crystal	space group	theory	result
ZrCo₃B₂	#191	DFT-r2SCAN	number of 4d electrons per zirconium atom in filled states 3.0; E_F-referenced center of mass of the occupied Zr 4d partial DOS -3.02 eV; number of 3d electrons per cobalt atom in filled states 7.8; E_F-referenced center of mass of the occupied Co 3d partial DOS -2.32 eV; number of 2p electrons per boron atom in filled states 2.6; E_F-referenced center of mass of the occupied B 2p partial DOS -4.32 eV
LaZrIn2	P4/mmm	DFT-r2SCAN	number of 5d electrons per lanthanum atom in filled states 2.3; E_F-referenced center of mass of the occupied La 5d partial DOS -1.78 eV; number of 4f electrons per lanthanum atom in filled states 0.2; E_F-referenced center of mass of the occupied La 4f partial DOS -0.93 eV; number of 4d electrons per zirconium atom in filled states 3.1; E_F-referenced center of mass of the occupied Zr 4d partial DOS -1.48 eV
MoRhCu	#44	DFT-r2SCAN	Fermi-level density of states 0.60 per eV per atom
K2Na3TlBr6	C2/m	r2SCAN+SOC	hole-band spin splitting 0.00 meV; valence-band spin-splitting coefficient α 0.00 eV Å; conduction-band spin splitting Δ_c 0.00 meV; spin-splitting coefficient α for conduction electrons 0.00 eV Å
YScGe	#189	DFT-r2SCAN	number of 4d electrons per yttrium atom in filled states 2.1; E_F-referenced center of mass of the occupied Y 4d partial DOS -1.83 eV; number of 3d electrons per scandium atom in filled states 1.8; E_F-referenced center of mass of the occupied Sc 3d partial DOS -1.53 eV; number of 4s electrons per germanium atom in filled states 1.4; E_F-referenced center of mass of the occupied Ge 4s partial DOS -8.55 eV
MgTi₄InC₂	#187	DFT-r2SCAN	interband contribution to ε_2 at 0.5 eV 34; interband contribution to ε_2 at 0.75 eV 35; interband contribution to ε_2 at 1 eV 27; interband contribution to ε_2 at 1.25 eV 23; interband contribution to ε_2 at 1.5 eV 16; interband contribution to ε_2 at 2 eV 17
TlSrRhF₆	#74	DFT-HSE06	calculated bandgap energy 3.05 eV
LaMgPt	#189	DFT-r2SCAN	reflectivity at 450 nm 41 %; reflectivity at 550 nm 60 %; reflectivity at 633 nm 62 %; reflectivity at 650 nm 62 %